Computed values

When nitrogen incorporated on the oxygen sublattice (NO) (site 1 of 3) in Yb₂Si₂O₇ (space group No. 12) (7.14% N substitution) is calculated with vdW-DF2, the density of states within about 0.4 eV of the Fermi level is 0.234 states/eV per atom.
We ran AM05 on a neutral In-on-Te antisite in Pd7InBi2Te2 (space group I4/mmm) (24-atom cell) and found that its density of states within about 0.4 eV of the Fermi level is 0.401 states/eV per atom.